DFT results

cubic europium bismuth nitride Eu3BiN (Pm-3m) was studied in r²SCAN+rVV10, where its calculated band gap equals 0.0 eV.
LiTl2InF6 (Fm-3m) was studied in DFT-HSE06, where its calculated band gap equals 5.3 eV.
Within DD-r²SCANH with spin-orbit coupling, Rb2As3 (Fmmm) is found to have a calculated band gap of 1.4 eV.
trigonal calcium lead iodide Ca2PbI6 (P-3m1) was studied in r²SCAN+rVV10, where its calculated band gap equals 2.9 eV.
Within DFT-HSE06, monoclinic NbI2Br2 (Cm) is found to have a calculated band gap of 1.1 eV.
Within DFT-HSE06, rhombohedral Bi2O2S (R-3) is found to have a calculated band gap of 2.5 eV.
cubic titanium iron osmium silicide TiFeOsSi (F-43m) was studied in DFT-HSE06, where its calculated band gap equals 1.4 eV.
CuRhF6 (R-3) was studied in DFT-HSE06, where its calculated band gap equals 1.4 eV.